We ran r2SCAN on HSE06 geometries on the C_{N}–Zr_{Al} center in aluminum nitride (AlN) (charge -1, spin 1/2, about Cs symmetry, nucleus: Al with 4 N at 1.84 to 1.90 Å, 3.22 Å from the atom with the most spin, mean of 2 alike) (remark: the isotropic part lacks core polarization) and found that its ²⁷Al Fermi contact coupling A_iso is 52.6 MHz and its ²⁷Al dipolar hyperfine coupling b (A_∥ = a_iso + 2b) is 2.25 MHz.
When W_{i} in alpha-alumina (charge +2, spin 1, about S6 symmetry, nucleus: Al with 6 O at 1.82 to 2.00 Å, 3.71 Å from the atom with the most spin, mean of 6 alike) is calculated with PBEsol on HSE06 geometries (remark: the isotropic part lacks core polarization), the ²⁷Al Fermi contact coupling A_iso is 5.70 MHz and the ²⁷Al dipolar hyperfine coupling b (A_∥ = a_iso + 2b) is 0.62 MHz.